According to harmonic transition-state theory on r2SCAN+rVV10//rev-vdW-DF2, the Ru(0001) surface reaction H* + Zn(C2H5)* → C2H6* + Zn* (remark: the same calculation in rev-vdW-DF2 missed its lab check on barriers) has a log10 of the forward rate constant in s⁻¹ (200 °C, per site at unit coverages) of -1.1, a log10 of the forward rate constant in s⁻¹ (300 °C, per site at unit coverages) of 1.3, a log10 of the forward rate constant in s⁻¹ (400 °C, per site at unit coverages) of 3.0 and a log10 of the backward rate constant in s⁻¹ (300 °C, per site at unit coverages) of 1.4.

According to r2SCAN meta-GGA, indium-site niobium in bixbyite indium sesquioxide (In position of site symmetry C2, defect charge +2) has a distance from Nb to O (the 2 nearest O) of 1.95 Å, a stretching force constant between Nb and O (the 2 nearest O) of 10.2 eV/Å², a distance from Nb to O (the 3rd to 4th nearest O) of 1.96 Å, a stretching force constant between Nb and O (the 3rd to 4th nearest O) of 9.4 eV/Å², a distance from Nb to O (the 5th to 6th nearest O) of 2.16 Å and a stretching force constant between Nb and O (the 5th to 6th nearest O) of 1.9 eV/Å².

According to DFT-LDA, antipolar orthorhombic (Pbca) Hf0.5Zr0.5O2 with Si on 6.25% of cation sites and uncompensated O vacancies on 3.12% of O sites (0 GPa, Hf15Zr15Si2O62 quasirandom supercell, single configuration) (remark: not checked against measurements) has a shortest edge of the pseudocubic cell of 4.959 Å, a middle edge of the pseudocubic cell of 5.004 Å and a longest edge of the pseudocubic cell of 5.166 Å.

According to r2SCAN meta-GGA, cubic Pt (platinum) (Fm-3m, No. 225) ((111)[-1-12] shear loading, all other σ_ij = 0) (remark: a lower, probably false magnetic state was set aside) has a strain normal to the plane (at 1.4% shear strain) of 0.1 % and a strain normal to the plane (at 3.5% shear strain) of 0.5 %.

At the ωB97M-V//PBE0-D3(BJ) level, the gas-phase reaction In(CF3)Cl2 → InCl2 + CF3 (remark: not checked against measurements) shows a bond dissociation enthalpy at 298 K of 234.8 kJ/mol, a Gibbs energy of reaction at 298 K and 1 bar of 188 kJ/mol, a Gibbs energy of reaction at 500 K and 1 bar of 154 kJ/mol and a Gibbs energy of reaction at 700 K and 1 bar of 121 kJ/mol.

According to r2SCAN+rVV10, one H2O molecule in carbon-doped oxide (SiCOH) with one CH3 per Si (amorphous Si22C22O33H66 model) (TS structure, migration bottleneck in one model cell, d(center–nearest atom) = 1.9 Å in the pristine glass, shortest contact r(H···H) = 1.97 Å) (remark: the glass is a bond-switching model; a lower path may be missing) has a harmonic wavenumber of the guest with the glass held still (7th highest mode) of 160 cm-1 and a harmonic wavenumber of the guest with the glass held still (8th highest mode) of 120 cm-1.

According to one-shot HSE06 on r2SCAN+rVV10 orbitals and geometries, a freestanding ZrO2 membrane with (011) faces and 8 cation layers, derived from the monoclinic P21/c polymorph (after adsorption of 1 HF per 38 Å² on each of the two surfaces) (remark: not checked against measurements; sensitive to the arrangement of H; the k-mesh can miss a band edge) has an ionisation energy (mean of both faces) of 8.34 eV, an electron affinity (mean of both faces) of 2.88 eV and a calculated band gap (counting any surface states) of 5.47 eV.

According to HSE06 on r2SCAN geometries, an O atom (neighbours Zn at 2.01 Å (which has 4 O), Ga at 2.02 Å (3 O), In at 2.21 Å (5 O), In at 2.21 Å (4 O); 2.51 Å from the defect) at an O vacancy (charge 0; the missing O was bonded to 2 In and 1 Ga; nearest metals Ga at 1.4 Å, In at 1.7 Å, In at 2.3 Å, Ga at 3.3 Å and Zn at 3.8 Å) in InGaZnO4 in a low-density amorphous state at 4.75 g/cm³ (remark: such values missed their lab check; a learned potential made the glass) has a quadrupole coupling C_Q of ¹⁷O of 2.87 MHz and a field-gradient asymmetry η of 0.66.

According to transition-state theory with Eckart tunneling on ωB97M-V//ωB97X-D3(BJ), the gas-phase protolysis Rh(C2H4)2(acac) + HCl → Rh(C2H4)2Cl + Hacac (Hacac: acetylacetone (enol), acac: acetylacetonate) (remark: this method missed its lab check on rates) has a log10 of the rate constant in cm³ molecule⁻¹ s⁻¹ (100 °C, high-pressure limit) of -16.8, a log10 of the rate constant in cm³ molecule⁻¹ s⁻¹ (200 °C, high-pressure limit) of -16.0, a log10 of the rate constant in cm³ molecule⁻¹ s⁻¹ (300 °C, high-pressure limit) of -15.4 and a log10 of the rate constant in cm³ molecule⁻¹ s⁻¹ (400 °C, high-pressure limit) of -15.0.

According to r2SCAN+rVV10, Be-doped m-HfO2 (P21/c), 3.12 cat% Be, with 1.56% compensating O vacancies (in-plane cell vectors of the polar phase's (001) plane scaled by +2% biaxial strain, own orientation of lowest energy, one special quasi-random Hf31BeO63 cell) has a mean Born effective charge of Be of 2.03 e, a mean Born effective charge of Hf of 5.11 e and a mean Born effective charge of O of -2.54 e.

At the ωB97X-D3(BJ) level, gaseous MoCl(PMe3)2 (name: chlorobis(trimethylphosphine)molybdenum) shows a Hirshfeld charge on the Mo atom of 0.12 e, a Hirshfeld charge on the Cl atom of -0.37 e, a Hirshfeld charge on each trimethylphosphine ligand of 0.12 e, a Hirshfeld spin population on the Mo atom of 2.63, a Hirshfeld spin population on the Cl atom of 0.07 and a Hirshfeld spin population on each trimethylphosphine ligand of 0.15.

At the rev-vdW-DF2 level, the elementary step *BOC(CH3)(CHC(CH3)(O)) → *acac + *B over Ni(111) (acac: acetylacetonate) shows a B-O distance in the transition state (breaking bond) of 2.25 Å, a magnitude of the transition state's imaginary frequency (rigid slab) of 171 cm-1, a net Bader charge on the adsorbate in the transition state of -0.63 e and a zero-point correction to the forward barrier of -0.05 eV.